Simulation summary

Crystal; Space group; System; Theory; Remark; Result
monoclinic HfSSe; P2_1/m; under uniaxial strain of +1.6% in the [001] direction, other dimensions fixed; r2SCAN+rVV10; -; theoretical band gap 1.10 eV
A15 vanadium-gallium; -; ferromagnetic order; DFT (PBEsol); -; "density of states N(E) averaged over approximately EF ± 0.2 eV 1.855 states/eV per atom; largest on-site spin moment 0.000 μB; spin polarisation in the vicinity of the Fermi level -3.93 %"
Pt4Ni4GeSi7; Pm; -; SevenNet-0 (machine-learned potential); -; cell volume per atom 14.0 Å³/atom
tetragonal niobium pentafluoride (NbF5); I4/m; in the BiF5 lattice; PBE+D3(BJ); without LO-TO splitting; highest-frequency Γ mode without LO–TO splitting 682 cm^-1
monoclinic LiAgGeS3; P2_1; -; r2SCAN+D3(BJ); -; average electron effective mass 0.38 m_e
tetragonal silver scandium oxide AgScO2; P4/mmm; -; PBE+D3(BJ); -; lowest optical phonon frequency at Γ (imaginary shown as negative) -306.9 cm^-1
Sn4S3Se; -; sheet; r2SCAN+rVV10; doubtful; ionization potential 4.47 eV
monoclinic potassium iron vanadium oxide KFeV2O7; P2/c; -; PBE+U; -; "lattice constant a 8.308 Å; b lattice parameter 4.972 Å; cell length c 7.010 Å; conventional unit cell angle β 101.7 deg"